formula	symmetry	system	functional	result	expt.
michenerite (PdBiTe)	-	(001) surface, 13.3 Å film	r²SCAN+SOC	calculated band-gap energy 0.0 eV	bulk PdBiTe (cobaltite type, P213): band gap = 0 eV (a metal, no gap)
Ca2In8Sn	Cmmm, No. 65	Hf substitutional on Ca (Hf_Ca), 1 in 6	DFT-PBEsol	substitutional energy 1.1 eV	-